First-principles data

Ir(111), with a quarter layer of O in fcc hollows (2×2), surface Ir atom (bonded to O and 9 Ir, and to Zn of the adsorbate; 1.2 Å below the adsorbate-free surface's top heavy atom; one of 3 alike) beside reacted ZnEt2 (split into C2H5Zn (on Ir) and C2H5 (on Ir)), coverage 0.98 per nm² | RPBE ΔSCF on r2SCAN+rVV10 geometries (remark: its lab check passed, but had no case like this; other products may be lower) | core-level Ir 4f7/2 binding energy (from the Fermi level, calibrated to one measured line) 60.65 eV | core-level Ir 4f7/2 binding-energy shift (relative to the substrate's own line) -0.16 eV